Ga7AlAs8 in F-43m, Ti on Al's site, an ordered alloy
functional: HSE06 hybrid DFT
Ti–As nearest-neighbour bond length for charge +1: 2.46 Å
distance of the Ti atom from the lattice site, charge +1: 0.06 Å
Ti–As nearest-neighbour bond length for charge -1: 2.53 Å
distance of the Ti atom from the lattice site, charge -1: 0.00 Å